First-principles data

At the PET-OMat-S (machine-learned potential) level, Hf3TaN in Pm-3m (remark: without LO-TO splitting) shows a highest optical phonon frequency at Γ of 522 1/cm.
At the PET-OMat-S (machine-learned potential) level, Ag8Al2P in C2/m (remark: without LO-TO splitting) shows a highest optical phonon frequency at Γ of 256 1/cm.
According to SevenNet-0 (machine-learned potential), Zn₂Cd₆S₇Se in P3m1 (remark: without LO-TO splitting) has a highest optical phonon frequency at Γ of 292 1/cm.
According to DFT-PBEsol, FePd5 in P4/mmm (remark: without LO-TO splitting) has a highest optical phonon frequency at Γ of 264 1/cm.
At the hybrid DFT (HSE06) level, CaCdGa₃ in I4̄m2 (remark: without LO-TO splitting) shows a highest optical phonon frequency at Γ of 248 1/cm.
According to MACE-MPA-0 (machine-learned potential), Pb₃MgO in Pm3̄m (remark: without LO-TO splitting) has a highest optical phonon frequency at Γ of 71 1/cm.
According to PET-OMat-S (machine-learned potential), SrP₆ in Pm3̄m (remark: without LO-TO splitting) has a highest optical phonon frequency at Γ of 556 1/cm.
At the PET-OMat-S (machine-learned potential) level, Nb₃WPt₄Si₄ in Pm (remark: without LO-TO splitting) shows a highest optical phonon frequency at Γ of 417 1/cm.